First-principles data

We ran SCAN on TaRbP$_{2}$O$_{8}$ [C2/m] (+1.5% uniaxial strain along [001]) and found that its calculated VBM–CBM gap is 3.91 eV. When C$_{6}$H$_{12}$N$_{2}$PdS$_{4}$ [P$\bar{1}$] (-1% biaxial strain in the (100) plane) is calculated with rVV10, the calculated VBM–CBM gap is 1.91 eV. We ran hybrid DFT (HSE06) on Cs$_{3}$SO$_{4}$Br [P$\bar{4}$3m] and found that its density ρ is 3.401 g/cm³, its average nearest-neighbor distance is 2.279 angstrom, its unit cell dimension a is 6.547 angstrom and its avg. NN distance at the Br site (6 neighbors) is 3.273 angstrom. We ran vdW-DF-C09 on C$_{2}$H$_{8}$N$_{4}$O$_{3}$ [P2$_{1}$/c] (at 1 GPa) (remark: doubtful) and found that its hole eff. mass (directional harmonic avg.) is 3.556 m_0.